Relaxed structures from a DFT study of a Ge dangling bond (backed by three Ge) near the interface of GeO2 on Ge(001)

They can include metastable forms and reference structures, such as a clean host or a free molecule. Learned potentials proposed many of the starting structures, and made any amorphous part.

A reaction's end (FGe124H7O64), relaxed in r2SCAN:
196
Lattice="11.3532 0 0 0 11.3532 0 0.4811 -0.3806 28.5721" pbc="T T T"
O 4.98 4.833 0.095
H 4.329 9.26 0.054
O 5.769 0.559 0.615
O 3.148 2.81 0.812
O 8.562 8.21 0.779
H 11.127 5.409 1.006
Ge 7.206 1.359 1.318
Ge 2.014 7.426 1.288
Ge 9.745 9.455 1.304
Ge 1.955 1.635 1.434
Ge 4.265 4.017 1.498
Ge 10.165 4.344 1.528
Ge 3.846 9.151 1.483
Ge 7.435 7.093 1.651
Ge 8.59 11.17 2.645
Ge 0.163 2.731 2.748
Ge 2.926 5.616 2.739
Ge 0.176 8.382 2.652
Ge 3.036 11.162 2.697
Ge 5.902 2.782 2.821
Ge 5.717 8.335 2.849
Ge 8.725 5.579 3.021
Ge 4.474 1.241 4.142
Ge 10.055 1.242 4.082
Ge 1.506 9.863 4.141
Ge 1.535 4.177 4.184
Ge 7.17 9.838 4.16
Ge 7.244 4.153 4.313
Ge 4.379 6.887 4.269
Ge 10.2 7.028 4.258
Ge 3.003 2.702 5.52
Ge 8.689 2.666 5.594
Ge 2.941 8.4 5.571
Ge 8.658 8.435 5.558
Ge 0.094 11.234 5.584
Ge 5.831 11.234 5.641
Ge 5.793 5.525 5.707
Ge 0.181 5.56 5.673
Ge 1.552 1.311 6.957
Ge 7.26 1.281 7.043
Ge 10.085 4.116 7.021
Ge 7.255 7.004 7.002
Ge 4.383 9.801 7.003
Ge 10.046 9.821 7.033
Ge 4.375 4.075 7.055
Ge 1.585 6.979 7.061
Ge 0.161 2.707 8.427
Ge 8.649 5.556 8.402
Ge 5.823 8.396 8.426
Ge 11.473 8.38 8.434
Ge 2.959 11.238 8.383
Ge 5.823 2.681 8.45
Ge 2.984 5.533 8.467
Ge 8.646 11.222 8.476
Ge 4.369 1.272 9.842
Ge 7.242 4.141 9.821
Ge 1.566 9.806 9.806
Ge 10.089 1.294 9.851
Ge 1.556 4.112 9.885
Ge 4.431 6.958 9.851
Ge 10.051 6.953 9.857
Ge 7.217 9.8 9.891
Ge 8.676 2.754 11.233
Ge 2.997 8.402 11.223
Ge 11.507 11.197 11.227
Ge 5.751 -0.143 11.276
Ge 2.993 2.693 11.302
Ge 5.821 5.515 11.262
Ge 11.466 5.531 11.273
Ge 8.638 8.363 11.301
Ge 7.176 1.366 12.572
Ge 1.576 6.975 12.607
Ge 1.554 1.229 12.671
Ge 4.411 4.135 12.728
Ge 10.07 4.122 12.734
Ge 7.209 6.909 12.704
Ge 4.348 9.795 12.738
Ge 10.115 9.796 12.667
Ge 8.615 -0.05 13.885
Ge 11.528 2.647 14.08
Ge 5.834 2.706 14.143
Ge 2.948 5.585 14.074
Ge 5.74 8.301 14.103
Ge 11.577 8.354 14.085
Ge 2.887 -0.179 14.193
Ge 8.638 5.541 14.16
Ge 7.323 9.759 15.236
Ge 10.032 1.226 15.406
Ge 4.375 1.244 15.517
Ge 1.596 4.096 15.462
Ge 10.171 6.927 15.492
Ge 7.258 4.105 15.621
Ge 4.251 6.997 15.625
Ge 1.539 9.714 15.72
Ge 9.171 8.878 16.541
Ge 10.873 10.716 16.703
Ge 5.91 11.078 16.651
Ge 8.949 2.841 16.888
Ge 3.294 3.008 16.887
Ge 11.342 5.264 16.853
Ge 5.62 5.43 16.881
F 6.987 1.092 17.038
O 10.091 4.115 17.331
Ge 2.996 8.419 17.32
O 4.481 4.193 17.491
O 8.458 8.596 18.14
H 0.62 5.69 18.158
O 6.31 6.425 18.193
O 10.789 0.095 18.335
O 2.516 2.44 18.378
Ge 4.793 9.786 18.423
O 8.657 2.195 18.527
O 2.164 7.419 18.616
H 7.755 0.433 18.95
O 4.054 -0.201 19.274
O 7.278 11.004 19.267
O 10.741 7.428 19.406
O 6.754 3.94 19.596
Ge 6.369 7.23 19.749
Ge 9.24 8.334 19.672
O 5.508 8.749 19.672
O 1.155 9.717 19.661
Ge 1.016 7.981 19.831
Ge 8.287 3.135 19.937
Ge 11.107 10.747 19.893
Ge 2.617 2.981 20.033
H 6.951 -0.095 20.14
O 3.847 4.199 20.252
O 9.617 4.185 20.312
O 1.117 3.777 20.412
O 7.971 7.444 20.466
O 9.778 9.777 20.518
Ge 5.493 4.456 20.724
Ge 4.01 0.279 20.939
O 11.542 0.696 20.935
O 5.627 6.177 20.954
O 2.9 1.609 21.077
O 8.043 2.022 21.269
Ge 11.008 3.942 21.343
O 5.64 0.751 21.416
O 1.319 7.61 21.518
O 3.541 10.27 21.909
Ge 6.562 2.018 22.205
O 5.831 3.605 22.22
O 11.008 5.418 22.222
Ge 11.278 1.078 22.618
O 10.73 2.728 22.556
O 5.731 8.47 22.604
Ge 0.503 6.778 22.838
O 10.085 -0.015 23.218
Ge 4.461 9.549 23.203
O 3.418 2.845 23.626
O 1.321 0.965 23.668
O 7.758 6.48 23.723
O 10.508 7.599 23.654
O 6.956 1.633 23.84
Ge 6.17 7.237 23.799
O 1.771 6.302 23.95
H 3.91 3.574 24.023
O 4.73 6.201 24.004
O 3.27 8.682 24.139
O 5.046 10.886 24.167
Ge 2.107 2.227 24.593
Ge 9.291 6.765 24.636
Ge 3.25 6.997 24.602
O 7.942 10.427 24.616
Ge 6.574 0.16 24.694
Ge 9.556 -0.239 24.878
O 0.979 3.527 24.873
O 10.057 5.271 25.14
O 6.086 8.298 25.205
O 10.481 9.809 25.557
H 9.57 1.029 25.705
O 2.804 1.504 26.023
Ge 11.257 4.315 25.986
O 8.779 7.661 26.068
O 3.135 6.772 26.335
O 6.433 0.689 26.353
O 1.708 10.165 26.477
Ge 7.132 8.03 26.566
O 10.392 3.016 26.8
O 11.803 7.719 26.89
Ge 11.523 9.44 26.881
Ge 2.657 0.134 27.079
O 0.914 5.099 27.194
O 6.414 6.603 27.265
Ge 1.747 6.644 27.43
O 4.198 10.751 27.466
O 8.097 4.324 27.645
O 6.934 9.46 27.555
Ge 5.936 10.925 27.588
Ge 9.346 3.213 28.209
Ge 6.938 5.397 28.43
O 10.803 9.901 28.413
O 1.768 0.633 28.5
O 8.602 1.633 28.513

A reaction's end (FGe124H7O64), relaxed in r2SCAN:
196
Lattice="11.3532 0 0 0 11.3532 0 0.4811 -0.3806 28.5721" pbc="T T T"
O 4.981 4.834 0.095
H 4.329 9.261 0.053
O 5.769 0.56 0.615
O 3.149 2.812 0.811
O 8.563 8.211 0.778
H 11.127 5.411 1.005
Ge 7.206 1.36 1.318
Ge 2.014 7.427 1.288
Ge 9.746 9.457 1.304
Ge 1.956 1.637 1.434
Ge 4.265 4.019 1.498
Ge 10.166 4.345 1.528
Ge 3.847 9.152 1.482
Ge 7.436 7.094 1.65
Ge 8.59 11.171 2.644
Ge 0.164 2.732 2.748
Ge 2.926 5.617 2.739
Ge 0.176 8.383 2.652
Ge 3.037 11.164 2.696
Ge 5.902 2.783 2.821
Ge 5.718 8.336 2.849
Ge 8.725 5.58 3.02
Ge 4.474 1.242 4.141
Ge 10.055 1.244 4.082
Ge 1.506 9.864 4.141
Ge 1.535 4.179 4.183
Ge 7.17 9.84 4.16
Ge 7.244 4.154 4.312
Ge 4.379 6.888 4.269
Ge 10.2 7.03 4.258
Ge 3.003 2.704 5.519
Ge 8.689 2.668 5.594
Ge 2.941 8.402 5.57
Ge 8.658 8.437 5.558
Ge 0.095 11.235 5.583
Ge 5.832 11.236 5.641
Ge 5.794 5.526 5.707
Ge 0.181 5.562 5.672
Ge 1.552 1.313 6.956
Ge 7.26 1.283 7.043
Ge 10.085 4.118 7.021
Ge 7.256 7.006 7.001
Ge 4.383 9.803 7.003
Ge 10.046 9.822 7.033
Ge 4.375 4.077 7.054
Ge 1.585 6.98 7.061
Ge 0.161 2.709 8.426
Ge 5.823 2.682 8.45
Ge 8.649 5.558 8.402
Ge 5.823 8.398 8.425
Ge 11.473 8.382 8.434
Ge 2.959 11.24 8.382
Ge 2.984 5.535 8.466
Ge 8.646 11.223 8.476
Ge 4.369 1.274 9.842
Ge 7.242 4.143 9.82
Ge 4.431 6.96 9.85
Ge 1.566 9.808 9.806
Ge 10.089 1.296 9.851
Ge 1.556 4.113 9.884
Ge 10.051 6.954 9.857
Ge 7.217 9.801 9.891
Ge 8.676 2.756 11.232
Ge 2.997 8.403 11.222
Ge 11.507 11.199 11.226
Ge 5.751 -0.142 11.275
Ge 2.993 2.695 11.302
Ge 5.821 5.517 11.261
Ge 11.466 5.532 11.273
Ge 8.638 8.364 11.3
Ge 7.176 1.367 12.572
Ge 1.577 6.976 12.607
Ge 1.553 1.23 12.67
Ge 4.411 4.137 12.727
Ge 10.07 4.123 12.733
Ge 7.209 6.911 12.704
Ge 4.348 9.796 12.737
Ge 10.115 9.797 12.666
Ge 8.615 -0.049 13.884
Ge 11.528 2.648 14.08
Ge 5.834 2.707 14.142
Ge 2.949 5.587 14.074
Ge 5.74 8.303 14.103
Ge 11.578 8.356 14.085
Ge 2.887 -0.178 14.192
Ge 8.639 5.542 14.159
Ge 7.324 9.76 15.235
Ge 10.032 1.228 15.406
Ge 4.375 1.245 15.514
Ge 1.597 4.097 15.462
Ge 10.171 6.928 15.492
Ge 7.258 4.106 15.62
Ge 4.252 6.999 15.625
Ge 1.54 9.716 15.72
Ge 9.171 8.879 16.541
Ge 5.908 11.078 16.649
Ge 10.873 10.717 16.703
Ge 8.95 2.842 16.887
Ge 3.296 3.009 16.886
Ge 11.344 5.266 16.852
Ge 5.621 5.43 16.881
F 6.983 1.087 17.052
O 10.092 4.116 17.329
Ge 2.997 8.42 17.32
O 4.482 4.193 17.49
O 8.458 8.598 18.139
H 0.621 5.691 18.158
O 6.314 6.423 18.193
O 10.789 0.095 18.335
O 2.52 2.437 18.377
Ge 4.794 9.785 18.424
O 8.659 2.196 18.527
O 2.164 7.418 18.614
H 7.75 0.416 18.955
O 4.055 -0.202 19.275
O 7.273 10.991 19.279
O 10.74 7.429 19.404
O 6.752 3.937 19.596
Ge 6.369 7.229 19.749
Ge 9.239 8.336 19.672
O 5.502 8.744 19.672
O 1.156 9.717 19.658
Ge 1.016 7.98 19.829
Ge 8.286 3.134 19.937
Ge 11.109 10.747 19.893
Ge 2.616 2.981 20.032
H 6.947 -0.099 20.15
O 3.844 4.2 20.253
O 9.614 4.186 20.314
O 1.113 3.773 20.405
O 7.97 7.446 20.467
O 9.78 9.777 20.519
Ge 5.491 4.454 20.724
Ge 4.01 0.279 20.94
O 11.547 0.695 20.935
O 5.629 6.175 20.955
O 2.901 1.61 21.077
O 8.042 2.02 21.267
Ge 11.008 3.941 21.341
O 5.639 0.749 21.419
O 1.319 7.61 21.516
O 3.539 10.27 21.91
Ge 6.562 2.017 22.204
O 5.83 3.603 22.219
O 11.012 5.415 22.221
Ge 11.28 1.077 22.617
O 10.73 2.727 22.554
O 5.731 8.471 22.603
Ge 0.504 6.778 22.837
O 10.087 -0.016 23.217
Ge 4.461 9.549 23.203
O 3.419 2.847 23.627
O 1.323 0.966 23.667
O 7.758 6.48 23.721
O 10.508 7.598 23.652
O 6.957 1.633 23.84
Ge 6.17 7.237 23.798
O 1.771 6.303 23.949
H 3.912 3.574 24.027
O 4.73 6.201 24.004
O 3.27 8.682 24.139
O 5.046 10.886 24.167
Ge 2.108 2.228 24.593
Ge 9.29 6.765 24.634
Ge 3.25 6.997 24.602
O 7.942 10.427 24.615
Ge 6.575 0.16 24.694
Ge 9.557 -0.239 24.876
O 0.979 3.527 24.872
O 10.057 5.271 25.139
O 6.086 8.298 25.204
O 10.481 9.809 25.557
H 9.57 1.029 25.703
O 2.805 1.506 26.024
Ge 11.257 4.316 25.985
O 8.78 7.661 26.066
O 3.135 6.771 26.334
O 6.434 0.689 26.352
O 1.708 10.166 26.476
Ge 7.132 8.03 26.565
O 10.392 3.016 26.799
O 11.804 7.72 26.89
Ge 11.523 9.441 26.881
Ge 2.657 0.135 27.078
O 0.913 5.1 27.193
O 6.414 6.603 27.265
Ge 1.747 6.644 27.43
O 4.199 10.752 27.465
O 8.098 4.325 27.645
O 6.935 9.46 27.554
Ge 5.936 10.925 27.588
Ge 9.346 3.214 28.208
Ge 6.939 5.398 28.429
O 10.804 9.903 28.413
O 1.769 0.634 28.5
O 8.602 1.634 28.513

A reaction's end (FGe124H7O64), relaxed in r2SCAN:
196
Lattice="11.3532 0 0 0 11.3532 0 0.4811 -0.3806 28.5721" pbc="T T T"
O 4.996 4.824 0.117
H 4.334 9.301 0.055
O 5.779 0.575 0.551
O 3.144 2.827 0.827
O 8.569 8.231 0.79
H 11.137 5.429 1.021
Ge 7.194 1.362 1.3
Ge 2.022 7.432 1.279
Ge 9.753 9.474 1.316
Ge 1.958 1.645 1.448
Ge 4.266 4.024 1.518
Ge 10.171 4.361 1.526
Ge 3.852 9.171 1.481
Ge 7.443 7.113 1.657
Ge 8.586 11.189 2.646
Ge 2.931 5.635 2.747
Ge 0.186 8.393 2.655
Ge 3.043 11.176 2.71
Ge 0.167 2.751 2.755
Ge 5.904 2.781 2.827
Ge 5.723 8.357 2.853
Ge 8.733 5.596 3.025
Ge 10.054 1.264 4.085
Ge 1.51 9.878 4.149
Ge 4.478 1.255 4.161
Ge 1.538 4.199 4.193
Ge 7.173 9.861 4.171
Ge 7.247 4.168 4.31
Ge 4.384 6.91 4.274
Ge 10.207 7.047 4.267
Ge 3.009 2.727 5.533
Ge 8.695 2.692 5.598
Ge 2.948 8.423 5.579
Ge 8.666 8.46 5.568
Ge 0.098 11.258 5.586
Ge 5.801 5.547 5.707
Ge 0.19 5.585 5.687
Ge 5.842 11.256 5.662
Ge 1.554 1.335 6.965
Ge 10.087 4.141 7.029
Ge 7.257 7.03 7.008
Ge 4.386 9.823 7.016
Ge 10.054 9.851 7.044
Ge 7.274 1.315 7.058
Ge 4.383 4.106 7.065
Ge 1.595 7.008 7.076
Ge 2.963 -0.089 8.393
Ge 0.166 2.737 8.437
Ge 8.655 5.586 8.408
Ge 5.826 8.421 8.441
Ge 11.485 8.416 8.448
Ge 8.665 -0.093 8.493
Ge 5.835 2.719 8.463
Ge 2.999 5.568 8.485
Ge 4.379 1.302 9.841
Ge 7.249 4.187 9.842
Ge 1.575 9.841 9.833
Ge 10.111 1.329 9.882
Ge 1.56 4.146 9.89
Ge 4.438 6.993 9.884
Ge 10.056 6.985 9.857
Ge 7.222 9.839 9.891
Ge 8.688 2.8 11.249
Ge 5.76 -0.106 11.281
Ge 11.533 -0.118 11.272
Ge 3.001 2.72 11.292
Ge 5.837 5.559 11.303
Ge 11.476 5.575 11.277
Ge 3.005 8.443 11.261
Ge 8.645 8.404 11.291
Ge 7.179 1.41 12.576
Ge 1.566 7.018 12.634
Ge 1.609 1.263 12.713
Ge 4.397 4.156 12.726
Ge 10.086 4.175 12.745
Ge 7.225 6.991 12.73
Ge 10.108 9.821 12.674
Ge 4.366 9.848 12.769
Ge 8.615 -0.015 13.881
Ge 5.818 2.731 14.145
Ge 11.565 2.702 14.076
Ge 2.939 5.6 14.071
Ge 11.564 8.404 14.117
Ge 8.675 5.629 14.165
Ge 5.764 8.389 14.154
Ge 2.968 -0.113 14.275
Ge 7.343 9.861 15.32
Ge 10.069 1.251 15.36
Ge 1.627 4.112 15.5
Ge 7.22 4.201 15.54
Ge 4.245 7.014 15.595
Ge 10.193 6.979 15.574
Ge 4.491 1.27 15.665
Ge 1.535 9.774 15.732
Ge 9.179 8.95 16.597
Ge 8.927 2.921 16.699
Ge 10.886 10.784 16.748
Ge 11.357 5.266 16.898
Ge 5.614 5.487 16.886
Ge 5.882 10.975 16.891
Ge 3.321 3.037 16.953
O 10.022 4.162 17.252
Ge 2.864 8.308 17.273
O 4.479 4.27 17.511
H 7.48 1.005 18.195
O 6.265 6.519 18.18
O 8.382 8.833 18.187
O 6.654 0.457 18.315
O 8.461 2.212 18.277
H 0.545 5.542 18.277
O 10.795 0.168 18.378
O 2.444 2.539 18.407
Ge 4.578 9.586 18.428
O 2.006 7.31 18.54
H 5.864 1.304 18.898
O 10.606 7.431 19.335
O 3.892 10.989 19.255
F 5.268 2.047 19.363
O 6.991 4.192 19.614
O 1.078 9.641 19.58
Ge 9.163 8.391 19.684
O 5.448 8.717 19.704
Ge 8.327 3.073 19.813
Ge 6.316 7.199 19.802
Ge 0.898 7.912 19.774
Ge 11.107 10.744 19.908
Ge 2.721 2.97 20.084
O 9.838 3.861 20.102
O 3.892 4.251 20.239
O 7.925 7.477 20.476
O 9.733 9.825 20.523
O 1.272 3.765 20.641
Ge 5.568 4.377 20.665
Ge 4.018 0.181 20.904
O 11.641 0.618 20.99
O 8.016 1.851 21.017
O 5.647 6.105 20.999
O 2.995 1.573 21.088
Ge 11.052 3.822 21.355
O 5.648 0.42 21.51
O 1.194 7.525 21.451
O 3.45 10.217 21.905
Ge 6.583 1.797 22.03
O 5.863 3.391 22.077
O 10.859 5.345 22.148
O 10.682 2.637 22.575
O 5.655 8.411 22.58
Ge 11.3 1.008 22.66
Ge 0.388 6.689 22.781
O 10.123 -0.117 23.228
Ge 4.394 9.506 23.183
O 3.413 2.865 23.638
O 10.407 7.539 23.587
O 1.337 0.953 23.716
O 7.044 1.477 23.675
O 7.672 6.402 23.694
Ge 6.082 7.161 23.758
O 1.67 6.252 23.892
H 3.896 3.607 24.022
O 4.639 6.125 23.953
O 3.199 8.621 24.106
O 5.004 10.791 24.211
Ge 3.161 6.934 24.541
Ge 6.565 0.084 24.609
Ge 2.107 2.248 24.607
Ge 9.205 6.711 24.593
O 7.919 10.321 24.595
Ge 9.521 -0.32 24.866
O 0.957 3.537 24.858
O 10.018 5.242 25.104
O 5.997 8.206 25.177
O 10.44 9.748 25.59
H 9.506 0.962 25.673
Ge 11.221 4.309 25.967
O 8.708 7.607 26.026
O 2.784 1.562 26.065
O 6.441 0.68 26.257
O 3.072 6.695 26.276
Ge 7.069 8.007 26.523
O 1.679 10.214 26.458
O 10.37 3.004 26.787
O 11.805 7.735 26.93
Ge 11.522 9.452 26.897
Ge 2.648 0.161 27.08
O 0.843 5.101 27.2
O 6.367 6.616 27.308
Ge 1.727 6.62 27.421
O 4.193 10.781 27.449
O 6.895 9.458 27.486
Ge 5.935 10.948 27.519
O 8.106 4.354 27.651
Ge 9.347 3.228 28.205
Ge 6.938 5.411 28.445
O 10.816 9.927 28.434
O 1.773 0.626 28.524
O 8.602 1.653 28.517

A reaction's end (FGe124H7O64), relaxed in r2SCAN:
196
Lattice="11.3532 0 0 0 11.3532 0 0.4811 -0.3806 28.5721" pbc="T T T"
O 4.98 4.822 0.112
H 4.317 9.297 0.056
O 5.766 0.575 0.57
O 3.132 2.817 0.827
O 8.556 8.223 0.789
H 11.127 5.422 1.018
Ge 7.188 1.362 1.306
Ge 2.01 7.431 1.28
Ge 9.739 9.469 1.312
Ge 1.948 1.637 1.453
Ge 4.254 4.019 1.514
Ge 10.16 4.355 1.526
Ge 3.839 9.165 1.483
Ge 7.429 7.104 1.655
Ge 8.575 11.181 2.647
Ge 2.917 5.627 2.743
Ge 0.173 8.389 2.652
Ge 3.033 11.169 2.715
Ge 0.153 2.742 2.754
Ge 5.892 2.779 2.827
Ge 5.71 8.346 2.852
Ge 8.72 5.589 3.023
Ge 10.042 1.254 4.085
Ge 1.497 9.869 4.149
Ge 4.469 1.247 4.16
Ge 1.527 4.189 4.189
Ge 7.161 9.849 4.167
Ge 7.236 4.161 4.311
Ge 4.371 6.899 4.272
Ge 10.195 7.039 4.263
Ge 2.996 2.715 5.529
Ge 8.68 2.68 5.598
Ge 2.934 8.41 5.577
Ge 8.652 8.448 5.564
Ge 11.437 11.246 5.586
Ge 5.787 5.535 5.707
Ge 0.176 5.573 5.681
Ge 5.829 11.242 5.658
Ge 1.541 1.324 6.963
Ge 10.075 4.129 7.025
Ge 7.245 7.018 7.006
Ge 4.373 9.81 7.013
Ge 10.04 9.836 7.041
Ge 7.26 1.296 7.054
Ge 4.371 4.088 7.062
Ge 1.581 6.992 7.072
Ge 2.948 -0.104 8.389
Ge 0.151 2.723 8.435
Ge 8.64 5.57 8.404
Ge 5.813 8.408 8.438
Ge 11.468 8.397 8.442
Ge 8.651 -0.11 8.491
Ge 5.817 2.692 8.458
Ge 2.984 5.548 8.477
Ge 4.358 1.283 9.847
Ge 7.238 4.155 9.826
Ge 1.559 9.823 9.822
Ge 10.096 1.312 9.879
Ge 1.547 4.128 9.888
Ge 4.425 6.97 9.872
Ge 10.04 6.97 9.856
Ge 7.207 9.826 9.891
Ge 8.672 2.777 11.249
Ge 2.987 8.419 11.242
Ge 5.742 -0.125 11.287
Ge 11.521 -0.136 11.264
Ge 2.977 2.7 11.301
Ge 5.822 5.52 11.277
Ge 11.46 5.554 11.272
Ge 8.629 8.389 11.289
Ge 7.158 1.396 12.583
Ge 1.549 7.003 12.623
Ge 1.585 1.238 12.723
Ge 4.387 4.135 12.723
Ge 10.081 4.147 12.742
Ge 7.216 6.935 12.696
Ge 10.097 9.812 12.669
Ge 4.348 9.806 12.756
Ge 8.593 -0.034 13.881
Ge 11.525 2.661 14.098
Ge 2.926 5.585 14.056
Ge 5.735 8.301 14.108
Ge 11.555 8.394 14.108
Ge 5.809 2.73 14.16
Ge 8.676 5.609 14.15
Ge 2.952 -0.154 14.265
Ge 7.314 9.769 15.236
Ge 9.997 1.249 15.4
Ge 1.6 4.113 15.478
Ge 7.228 4.21 15.545
Ge 4.466 1.24 15.647
Ge 4.204 6.993 15.612
Ge 10.181 6.975 15.557
Ge 1.505 9.763 15.737
Ge 9.148 8.934 16.583
Ge 10.849 10.78 16.746
Ge 8.874 2.918 16.779
Ge 5.865 10.885 16.782
Ge 3.276 3.005 16.919
Ge 11.345 5.271 16.885
Ge 5.606 5.483 16.892
O 10.026 4.16 17.226
Ge 2.853 8.324 17.299
O 4.62 4.084 17.444
F 6.989 0.304 17.912
O 8.355 8.754 18.168
H 0.554 5.56 18.254
O 6.123 6.508 18.251
O 10.812 0.189 18.365
O 8.355 2.348 18.359
O 2.443 2.606 18.428
Ge 4.587 9.613 18.441
H 5.434 2.846 18.555
O 2.015 7.312 18.568
H 6.168 1.523 18.888
O 5.518 2.157 19.238
O 3.947 11.052 19.242
O 10.607 7.428 19.352
O 1.074 9.647 19.564
Ge 9.159 8.39 19.674
O 5.475 8.776 19.723
O 7.111 4.399 19.824
Ge 6.3 7.235 19.848
Ge 0.895 7.922 19.789
Ge 8.382 3.181 19.882
Ge 11.109 10.76 19.894
Ge 2.783 3.042 20.094
O 9.965 3.865 20.083
O 4.011 4.281 20.157
O 7.922 7.494 20.492
O 9.721 9.844 20.483
O 1.382 3.869 20.721
Ge 5.622 4.475 20.788
Ge 4.084 0.245 20.89
O 11.671 0.616 20.986
O 3.064 1.638 21.081
O 8.087 2.008 21.143
O 5.612 6.208 21.102
Ge 11.129 3.861 21.375
O 5.721 0.513 21.463
O 1.191 7.566 21.473
O 3.504 10.283 21.886
Ge 6.616 1.882 22.078
O 5.833 3.449 22.178
O 10.877 5.369 22.182
O 10.762 2.661 22.579
O 5.689 8.482 22.599
Ge 11.329 1.017 22.654
Ge 0.395 6.725 22.804
O 10.13 -0.089 23.218
Ge 4.411 9.56 23.183
O 10.41 7.568 23.609
O 1.358 0.946 23.721
O 7.044 1.528 23.725
O 3.419 2.872 23.666
O 7.678 6.436 23.706
Ge 6.094 7.211 23.761
O 1.681 6.296 23.913
O 4.647 6.181 23.959
H 3.917 3.591 24.073
O 3.205 8.672 24.09
O 5.009 10.851 24.208
Ge 3.171 6.989 24.549
Ge 6.574 0.119 24.632
Ge 2.108 2.247 24.622
Ge 9.21 6.733 24.611
O 7.926 10.355 24.594
Ge 9.532 -0.292 24.858
O 0.958 3.539 24.867
O 10.021 5.261 25.118
O 6.008 8.245 25.191
O 10.445 9.77 25.581
H 9.527 0.989 25.666
Ge 11.225 4.318 25.973
O 8.713 7.623 26.047
O 2.772 1.561 26.086
O 6.451 0.686 26.289
O 3.077 6.759 26.286
Ge 7.07 8.015 26.54
O 1.68 10.199 26.468
O 10.37 3.015 26.793
O 11.783 7.736 26.935
Ge 11.51 9.456 26.897
Ge 2.644 0.151 27.088
O 0.863 5.108 27.194
O 6.362 6.612 27.299
Ge 1.724 6.639 27.419
O 4.193 10.772 27.446
O 6.896 9.458 27.516
Ge 5.933 10.945 27.537
O 8.091 4.345 27.648
Ge 9.336 3.227 28.205
Ge 6.924 5.406 28.44
O 10.794 9.928 28.43
O 1.766 0.605 28.533
O 8.596 1.649 28.519
